With rev-vdW-DF2, we obtain for the reaction Ru(tmm)(CO)3* → Ru(CH2C(CH)CH2)(CO)3* + H* on Al-terminated RuAl(100) precovered with 14.9 Al per nm² (1.61 nm² cell, tmm: trimethylenemethane) (remark: this method missed its lab check on clean surfaces' barriers; the surface itself rearranges; the layer is metastable; a lower path, on which other bonds change too, may exist) an energy of the transition state relative to the gas-phase reactant of -0.10 eV.